Q: What does BEEF-vdW on rescaled rev-vdW-DF2 geometries give for interstitial oxygen in the subsurface region of stepped Ir(211) (most favorable subsurface site in the top 2.15 Å for the most weakly adsorbed atom at a coverage of 5.5 O atoms per nm² (4 per supercell), the rest left on the surface) (remark: the same calculation in rev-vdW-DF2 missed its lab check on pure metals)?
A: The energy difference ΔE with respect to O at the surface adsorption site is 2.03 eV.